Calculated properties

| formula | system | functional | remark | electron-impact ionization rate coefficient (Maxwellian electrons, kT = 2 eV) [m³/s] | electron-impact ionization rate coefficient (Maxwellian electrons, kT = 3 eV) [m³/s] | electron-impact ionization rate coefficient (Maxwellian electrons, kT = 5 eV) [m³/s] | electron-impact ionization rate coefficient (Maxwellian electrons, kT = 10 eV) [m³/s] |
|---|---|---|---|---|---|---|---|
| gaseous IrCl(CO) | name: carbonylchloroiridium | binary-encounter-Bethe (BEB) theory on G0W0 levels//ωB97X-D3(BJ) | not checked against measurements | 3.9e-16 | 3.1e-15 | 1.9e-14 | 9.4e-14 |
| gaseous Cu(dmap)2 | name: bis(1-dimethylamino-2-propoxo)copper | binary-encounter-Bethe (BEB) theory on G0W0 levels//ωB97X-D3(BJ) | not checked against measurements | 1.2e-15 | 8.3e-15 | 5.1e-14 | 2.6e-13 |
| gaseous PH2(NHMe) | name: (methylamino)phosphine | binary-encounter-Bethe (BEB) theory on G0W0 levels//ωB97X-D3(BJ) | not checked against measurements | 3.4e-16 | 2.5e-15 | 1.5e-14 | 7.5e-14 |
| gaseous VCl3(OtBu) | name: (tert-butoxo)trichlorovanadium | binary-encounter-Bethe (BEB) theory on G0W0 levels//ωB97X-D3(BJ) | not checked against measurements | 4.3e-16 | 4.2e-15 | 3.1e-14 | 1.7e-13 |
| gaseous CrO2(OiPr)2 | name: diisopropoxodioxochromium | binary-encounter-Bethe (BEB) theory on Hartree-Fock orbitals with an ωB97M-V threshold | not checked against measurements; its ionization threshold is unsure | 1.9e-16 | 2.1e-15 | 1.8e-14 | 1.2e-13 |
| gaseous MgBr | name: magnesium monobromide | binary-encounter-Bethe (BEB) theory on G0W0 levels//ωB97X-D3(BJ) | not checked against measurements | 8e-16 | 4.7e-15 | 2.2e-14 | 8.5e-14 |
| gaseous AcOMe | name: methyl acetate | binary-encounter-Bethe (BEB) theory on G0W0 levels//ωB97X-D3(BJ) | not checked against measurements | 1.1e-16 | 1.2e-15 | 9.8e-15 | 6.1e-14 |
| gaseous Zr(vinyl)(NMe2)3 | name: tris(dimethylamido)(vinyl)zirconium | binary-encounter-Bethe (BEB) theory on Hartree-Fock orbitals with an ωB97M-V threshold | not checked against measurements | 1.4e-15 | 8.8e-15 | 4.9e-14 | 2.3e-13 |